Simulation summary

PbBiMnO4 (Pc)
functional: r2SCAN+U
phonon mean free path at 50% cumulative lattice thermal conductivity at 300 K (BTE, r2SCAN+U): 1.2 nm
4-phonon to total scattering rate ratio τ$_{4ph}$⁻¹/τ$_{tot}$⁻¹ for heat-carrying modes (phonon BTE, r2SCAN+U, 300 K): 28.1 %

CrCoB$_2$O$_6$ (C2/c)
functional: r2SCAN+U
phonon mean free path at 50% cumulative lattice thermal conductivity at 300 K (BTE, r2SCAN+U): 136.2 nm
4-phonon to total scattering rate ratio τ$_{4ph}$⁻¹/τ$_{tot}$⁻¹ for heat-carrying modes (phonon BTE, r2SCAN+U, 300 K): 2.3 %

NiCu$_2$O$_3$ (Pmmn)
functional: r2SCAN+U
phonon mean free path at 50% cumulative lattice thermal conductivity at 300 K (BTE, r2SCAN+U): 107.4 nm
4-phonon to total scattering rate ratio τ$_{4ph}$⁻¹/τ$_{tot}$⁻¹ for heat-carrying modes (phonon BTE, r2SCAN+U, 300 K): 6.9 %

Nd3Ni2TaO9 (P21/c)
functional: r2SCAN+U
phonon mean free path at 50% cumulative lattice thermal conductivity at 300 K (BTE, r2SCAN+U): 40.8 nm
4-phonon to total scattering rate ratio τ$_{4ph}$⁻¹/τ$_{tot}$⁻¹ for heat-carrying modes (phonon BTE, r2SCAN+U, 300 K): 4.7 %

ZnCoAl4O8 (F-43m)
functional: r2SCAN+U
phonon mean free path at 50% cumulative lattice thermal conductivity at 300 K (BTE, r2SCAN+U): 106.2 nm
4-phonon to total scattering rate ratio τ$_{4ph}$⁻¹/τ$_{tot}$⁻¹ for heat-carrying modes (phonon BTE, r2SCAN+U, 300 K): 3.0 %

HfCrSbO$_6$ (Pnc2)
functional: r2SCAN+U
phonon mean free path at 50% cumulative lattice thermal conductivity at 300 K (BTE, r2SCAN+U): 132.1 nm
4-phonon to total scattering rate ratio τ$_{4ph}$⁻¹/τ$_{tot}$⁻¹ for heat-carrying modes (phonon BTE, r2SCAN+U, 300 K): 2.1 %

GeVO$_4$ (I4$_1$md)
functional: r2SCAN+U
phonon mean free path at 50% cumulative lattice thermal conductivity at 300 K (BTE, r2SCAN+U): 48.5 nm
4-phonon to total scattering rate ratio τ$_{4ph}$⁻¹/τ$_{tot}$⁻¹ for heat-carrying modes (phonon BTE, r2SCAN+U, 300 K): 4.0 %

CuSrO$_2$ (Cmcm)
functional: r2SCAN+U
phonon mean free path at 50% cumulative lattice thermal conductivity at 300 K (BTE, r2SCAN+U): 30.8 nm
4-phonon to total scattering rate ratio τ$_{4ph}$⁻¹/τ$_{tot}$⁻¹ for heat-carrying modes (phonon BTE, r2SCAN+U, 300 K): 5.2 %

PtCu$_2$Y$_2$SrBa$_2$O$_{10}$ (C2/m)
functional: r2SCAN+U
phonon mean free path at 50% cumulative lattice thermal conductivity at 300 K (BTE, r2SCAN+U): 23.7 nm
4-phonon to total scattering rate ratio τ$_{4ph}$⁻¹/τ$_{tot}$⁻¹ for heat-carrying modes (phonon BTE, r2SCAN+U, 300 K): 6.9 %

MoBO3 (C2/c)
functional: r2SCAN+U
phonon mean free path at 50% cumulative lattice thermal conductivity at 300 K (BTE, r2SCAN+U): 165.9 nm
4-phonon to total scattering rate ratio τ$_{4ph}$⁻¹/τ$_{tot}$⁻¹ for heat-carrying modes (phonon BTE, r2SCAN+U, 300 K): 2.0 %

CmVO4 (I41/a)
functional: r2SCAN+U
phonon mean free path at 50% cumulative lattice thermal conductivity at 300 K (BTE, r2SCAN+U): 48.2 nm
4-phonon to total scattering rate ratio τ$_{4ph}$⁻¹/τ$_{tot}$⁻¹ for heat-carrying modes (phonon BTE, r2SCAN+U, 300 K): 3.7 %

PtFeKO$_4$ (Pmmn)
functional: r2SCAN+U
phonon mean free path at 50% cumulative lattice thermal conductivity at 300 K (BTE, r2SCAN+U): 33.0 nm
4-phonon to total scattering rate ratio τ$_{4ph}$⁻¹/τ$_{tot}$⁻¹ for heat-carrying modes (phonon BTE, r2SCAN+U, 300 K): 7.8 %

VFeMg$_{30}$O$_{32}$ (P4/mmm)
functional: r2SCAN+U
phonon mean free path at 50% cumulative lattice thermal conductivity at 300 K (BTE, r2SCAN+U): 171.5 nm
4-phonon to total scattering rate ratio τ$_{4ph}$⁻¹/τ$_{tot}$⁻¹ for heat-carrying modes (phonon BTE, r2SCAN+U, 300 K): 3.6 %

Mn$_5$Co$_3$O$_{16}$ (Cm)
functional: r2SCAN+U
phonon mean free path at 50% cumulative lattice thermal conductivity at 300 K (BTE, r2SCAN+U): 178.9 nm
4-phonon to total scattering rate ratio τ$_{4ph}$⁻¹/τ$_{tot}$⁻¹ for heat-carrying modes (phonon BTE, r2SCAN+U, 300 K): 1.6 %

FeNi$_2$F$_6$ (P2$_1$/c)
functional: r2SCAN+U
phonon mean free path at 50% cumulative lattice thermal conductivity at 300 K (BTE, r2SCAN+U): 23.5 nm
4-phonon to total scattering rate ratio τ$_{4ph}$⁻¹/τ$_{tot}$⁻¹ for heat-carrying modes (phonon BTE, r2SCAN+U, 300 K): 9.0 %

WBO$_3$ (P6$_3$/m)
functional: r2SCAN+U
phonon mean free path at 50% cumulative lattice thermal conductivity at 300 K (BTE, r2SCAN+U): 57.2 nm
4-phonon to total scattering rate ratio τ$_{4ph}$⁻¹/τ$_{tot}$⁻¹ for heat-carrying modes (phonon BTE, r2SCAN+U, 300 K): 11.3 %

CaCo$_3$O$_{13}$P$_3$ (P2$_1$/m)
functional: r2SCAN+U
phonon mean free path at 50% cumulative lattice thermal conductivity at 300 K (BTE, r2SCAN+U): 8.1 nm
4-phonon to total scattering rate ratio τ$_{4ph}$⁻¹/τ$_{tot}$⁻¹ for heat-carrying modes (phonon BTE, r2SCAN+U, 300 K): 21.6 %
normalised phonon thermal conductivity κ$_{ph}$/κ$_{ph}$,bulk at grain size d = 50 nm and T = 300 K (r2SCAN+U): 83 %

MoGaO$_4$ (I4$_1$md)
functional: r2SCAN+U
phonon mean free path at 50% cumulative lattice thermal conductivity at 300 K (BTE, r2SCAN+U): 40.0 nm
4-phonon to total scattering rate ratio τ$_{4ph}$⁻¹/τ$_{tot}$⁻¹ for heat-carrying modes (phonon BTE, r2SCAN+U, 300 K): 3.9 %

La5Mo2O12 (C2)
functional: r2SCAN+U
phonon mean free path at 50% cumulative lattice thermal conductivity at 300 K (BTE, r2SCAN+U): 43.9 nm
4-phonon to total scattering rate ratio τ$_{4ph}$⁻¹/τ$_{tot}$⁻¹ for heat-carrying modes (phonon BTE, r2SCAN+U, 300 K): 4.5 %

V$_3$Mn$_2$Pb$_2$NaO$_{12}$ (I$\bar{4}$2d)
functional: r2SCAN+U
phonon mean free path at 50% cumulative lattice thermal conductivity at 300 K (BTE, r2SCAN+U): 27.5 nm
4-phonon to total scattering rate ratio τ$_{4ph}$⁻¹/τ$_{tot}$⁻¹ for heat-carrying modes (phonon BTE, r2SCAN+U, 300 K): 16.1 %

MgV4O9 (P4/n)
functional: r2SCAN+U
phonon mean free path at 50% cumulative lattice thermal conductivity at 300 K (BTE, r2SCAN+U): 1.5 nm
4-phonon to total scattering rate ratio τ$_{4ph}$⁻¹/τ$_{tot}$⁻¹ for heat-carrying modes (phonon BTE, r2SCAN+U, 300 K): 19.3 %

InMnRb$_6$O$_6$ (P$\bar{1}$)
functional: r2SCAN+U
phonon mean free path at 50% cumulative lattice thermal conductivity at 300 K (BTE, r2SCAN+U): 7.3 nm
4-phonon to total scattering rate ratio τ$_{4ph}$⁻¹/τ$_{tot}$⁻¹ for heat-carrying modes (phonon BTE, r2SCAN+U, 300 K): 16.2 %

Li2NiGe3O8 (P4332)
functional: r2SCAN+U
phonon mean free path at 50% cumulative lattice thermal conductivity at 300 K (BTE, r2SCAN+U): 140.7 nm
4-phonon to total scattering rate ratio τ$_{4ph}$⁻¹/τ$_{tot}$⁻¹ for heat-carrying modes (phonon BTE, r2SCAN+U, 300 K): 1.8 %

Li3Cr(PO4)2 (C2/m)
functional: r2SCAN+U
phonon mean free path at 50% cumulative lattice thermal conductivity at 300 K (BTE, r2SCAN+U): 21.1 nm
4-phonon to total scattering rate ratio τ$_{4ph}$⁻¹/τ$_{tot}$⁻¹ for heat-carrying modes (phonon BTE, r2SCAN+U, 300 K): 14.1 %

Pb2MoO4 (P21/c)
functional: r2SCAN+U
phonon mean free path at 50% cumulative lattice thermal conductivity at 300 K (BTE, r2SCAN+U): 10.2 nm
4-phonon to total scattering rate ratio τ$_{4ph}$⁻¹/τ$_{tot}$⁻¹ for heat-carrying modes (phonon BTE, r2SCAN+U, 300 K): 15.9 %

V$_3$Cu$_2$AgSr$_2$O$_{12}$ (C2/c)
functional: r2SCAN+U
phonon mean free path at 50% cumulative lattice thermal conductivity at 300 K (BTE, r2SCAN+U): 8.9 nm
4-phonon to total scattering rate ratio τ$_{4ph}$⁻¹/τ$_{tot}$⁻¹ for heat-carrying modes (phonon BTE, r2SCAN+U, 300 K): 11.9 %

V$_2$TiCrRbO$_8$ (P$\bar{1}$)
functional: r2SCAN+U
phonon mean free path at 50% cumulative lattice thermal conductivity at 300 K (BTE, r2SCAN+U): 12.5 nm
4-phonon to total scattering rate ratio τ$_{4ph}$⁻¹/τ$_{tot}$⁻¹ for heat-carrying modes (phonon BTE, r2SCAN+U, 300 K): 8.2 %

CuNbO3F (P-1)
functional: r2SCAN+U
phonon mean free path at 50% cumulative lattice thermal conductivity at 300 K (BTE, r2SCAN+U): 26.7 nm
4-phonon to total scattering rate ratio τ$_{4ph}$⁻¹/τ$_{tot}$⁻¹ for heat-carrying modes (phonon BTE, r2SCAN+U, 300 K): 11.3 %

CrYTeO$_6$ (P$\bar{3}$1c)
functional: r2SCAN+U
phonon mean free path at 50% cumulative lattice thermal conductivity at 300 K (BTE, r2SCAN+U): 51.7 nm
4-phonon to total scattering rate ratio τ$_{4ph}$⁻¹/τ$_{tot}$⁻¹ for heat-carrying modes (phonon BTE, r2SCAN+U, 300 K): 2.5 %

Ni2Ge3O8 (C2/m)
functional: r2SCAN+U
phonon mean free path at 50% cumulative lattice thermal conductivity at 300 K (BTE, r2SCAN+U): 102.5 nm
4-phonon to total scattering rate ratio τ$_{4ph}$⁻¹/τ$_{tot}$⁻¹ for heat-carrying modes (phonon BTE, r2SCAN+U, 300 K): 2.9 %

TiAlFeO$_5$ (Cmc2$_1$)
functional: r2SCAN+U
phonon mean free path at 50% cumulative lattice thermal conductivity at 300 K (BTE, r2SCAN+U): 86.2 nm
4-phonon to total scattering rate ratio τ$_{4ph}$⁻¹/τ$_{tot}$⁻¹ for heat-carrying modes (phonon BTE, r2SCAN+U, 300 K): 7.2 %
κ$_{lat}$/α$_{linear}$ (300 K, r2SCAN+U): 1.92 MW/m

Ni$_4$VO$_8$PF$_2$ (P2$_1$)
functional: r2SCAN+U
phonon mean free path at 50% cumulative lattice thermal conductivity at 300 K (BTE, r2SCAN+U): 47.2 nm
4-phonon to total scattering rate ratio τ$_{4ph}$⁻¹/τ$_{tot}$⁻¹ for heat-carrying modes (phonon BTE, r2SCAN+U, 300 K): 5.8 %